Compound & System & Method & Remark & O 1s binding energy shift in the initial-state approximation, relative to the O mean in the pristine film [eV] & Initial-state contribution to the O 1s binding energy shift, referenced to the same atom with no defect present [eV] \\
\hline
low-density a-InGaZnO₄ model with ρ = 5.24 g·cm⁻³ & O atom (bonded to 1 Ga and 2 Zn; 2.76 Å from the defect) at interstitial H (charge +1; as a hydroxyl; nearest metals Ga at 2.5 Å, Zn at 2.7 Å, In at 2.9 Å, Ga at 3.0 Å and In at 3.0 Å) & r2SCAN meta-GGA & not checked against measurements; a learned potential made the glass; without the cell's charged background, about 0.2 eV higher per unit of positive charge; with the core hole its sign may differ & -0.02 & 0.13 \\